First-principles data

compound  space group  case  theory  formation energy with Fermi level in mid gap [eV]
zinc-blende InP  F-43m  Ni on In's site, in the growth that favours it most  r2SCAN+rVV10 with HSE06 band edges  1.89
La₄O₇S₃Si₂  I4₁/amd, no. 141  La vacancy defect, Wyckoff site 16h, x = 0, y = 0.01, z = 0.34, growth conditions giving the lowest defect formation energy  r2SCAN with HSE06 band edges  0.28